Simulation summary

| crystal | symmetry | functional | result | experiment |
|---|---|---|---|---|
| ArSi2O4 | F-43m | DFT-r2SCAN | calculated density 2.57 g/cc; energy above the lowest-energy combination of other phases 71 meV per atom; cohesion energy 5.48 eV per atom | - |
| FeF₃ | R32, rhombohedral | r²SCAN+U | calculated density 3.23 g/cc | FeF3 (D0_12, R-3c): density = 3.52 g/cm³ |
| Ni6ZnSn | P-6m2 | DFT-r2SCAN | calculated density 9.40 g/cc; total density of states (TDOS) at EF 0.97 per eV per atom | - |
| Tl₄Ti₃F₁₃ | P1, triclinic | r²SCAN+U | calculated density 5.89 g/cc; energy above the lowest-energy combination of other phases 33 meV per atom | - |